First-principles data

When gaseous Co(OAc)2 is calculated with ωB97M(2)//PBE0-D3(BJ), the energy of the doublet relative to the quartet is 18.7 kJ/mol. We ran ωB97M(2)//PBE0-D3(BJ) on gaseous Co(iPr-amd)2 (iPr-amd: N,N'-diisopropylacetamidinate) and found that its energy of the doublet relative to the quartet is 22.9 kJ/mol. When gaseous Ir(HCOO)F5 is calculated with PW6B95-D3(BJ)//ωB97X-D3(BJ) (remark: the doublet is spin-contaminated, so the true gap may be twice this; strong spin-orbit coupling is left out), the energy of the doublet relative to the quartet is 14.8 kJ/mol. When gaseous RhClF5 is calculated with PW6B95-D3(BJ)//ωB97X-D3(BJ) (remark: the doublet is spin-contaminated, so the true gap may be twice this), the energy of the doublet relative to the quartet is 16.0 kJ/mol. When gaseous CoO(CO)3 is calculated with PW6B95-D3(BJ)//ωB97X-D3(BJ) (remark: the doublet is spin-contaminated, so the true gap may be twice this), the energy of the doublet relative to the quartet is 9.1 kJ/mol. When gaseous TiEt is calculated with r2SCAN-D4//PBE0-D3(BJ) (remark: a ground state's spin is unsure), the energy of the doublet relative to the quartet is 44.7 kJ/mol. We ran PBE0-D3(BJ) on gaseous Co(triaz)2 (triaz: 1,3-diisopropyltriazenido) (remark: a ground state's spin is unsure) and found that its energy of the doublet relative to the quartet is 21.4 kJ/mol. We ran r2SCAN-D4//ωB97X-D3(BJ) on gaseous Ni(CH3C(O)CHC(CH2)O)(acac) (acac: acetylacetonate) (remark: a ground state's spin is unsure) and found that its energy of the doublet relative to the quartet is -15.8 kJ/mol.